DFT results

Ta2Nb4Si5 [C2/c], neutral Nb vacancy (16-fold site), 44-atom cell, from the pure elements / SOGGA (remark: doubtful: it includes the strain energy of another functional's geometry) / defect formation energy 3.55 eV
trigonal Al2CuNiCo [P3m1, trigonal] / PET-OMat-S (machine-learned potential) / elastic constant C44 44.22 GPa / Poisson's ratio (Voigt–Reuss–Hill average) 0.321 / longitudinal sound velocity vl (polycrystalline) 5.971 km/s / transverse wave speed cT in a polycrystalline solid 3.063 km/s / Debye temperature ΘD from the average sound velocity 431.1 K
tetragonal ZnCa4O5(100) [I4, tetragonal], 11.0 Å thick / HISS / theoretical direct gap Eg,dir 4.481 eV
RbO4I [I41/a], (100) surface, 9.0 Å film / TM (remark: doubtful: it includes the strain energy of another functional's geometry) / surface energy 0.33 J m⁻²
Nb8CN4 [P4/mmm] / GGA-PBEsol / density of electronic states g(E) within roughly 0.4 eV on either side of the Fermi level 0.580 states/eV per atom / G_Hill 131.6 GPa / Hill-averaged Young's modulus 340.9 GPa / elastic constant C11 576.0 GPa / elastic constant C12 140.3 GPa / elastic constant C13 137.4 GPa
trigonal Ga2Ni2ScLa(10-10) [P-3m1, trigonal], 3.7 Å thick / HSE / density of electronic states g(E) within roughly 0.2 eV on either side of the Fermi level 0.640 states/eV per atom
TiRhCoSn [F-43m], (110) surface, 4.4 Å film / DFT-LDA (remark: not the ground state) / net spin moment 0.00 Bohr magnetons per atom
rhombohedral AgPd2RhMg4 [R-3m, rhombohedral] / DFT-LDA / density of electronic states g(E) within roughly 0.4 eV on either side of the Fermi level 0.399 states/eV per atom
rhombohedral ordered GaP0.5As0.5(0001) [R-3m, rhombohedral], 13.0 Å thick / r²SCAN / vacuum work function 4.22 eV
CoBr2 [P-3m1], sheet, 1 layer / r2SCAN+rVV10 / cleavage energy 0.23 J m⁻²
2H-niobium diselenide [P63/mmc, hexagonal], Ge_Se center, 1 out of 16 / r2SCAN+D3(BJ) / cell length a 3.432 angstrom / c-axis length 12.80 angstrom / mean dopant-site bond length (CN = 3) 2.550 angstrom / per-atom volume change ΔV/V0 -2.210 %
rhombohedral ZnPd3Ca2 [R-3m, rhombohedral], Zr_Ca center, 1 out of 8 / MACE-MPA-0 (machine-learned potential) / energy of substitution 1.01 eV
tetragonal Nb5Se4(110) [I4/m, tetragonal], 20.9 Å thick / PET-OMat-S (machine-learned potential) / surface energy 0.47 J m⁻²
cubic TiInAg3Se4 [P-43m, cubic], Ag_Ti (q = 0) center, 36-atom supercell, referenced to the pure elements / GGA-PBEsol / defect formation energy 4.21 eV
monoclinic MgTa2O6 (magnesium tantalate) [C2/m, monoclinic] / r²SCAN / theoretical density 7.190 g/cm^3 / average distance from each atom to its closest neighbor 1.885 angstrom / cell length a 9.848 angstrom / length of lattice vector b 3.760 angstrom / c-axis length 6.662 angstrom / conventional unit cell angle β 115.5 deg
MgZrN2 [I41/amd], (101) surface, 4.0 Å film / DFT-LDA / CBM depth below vacuum 2.65 eV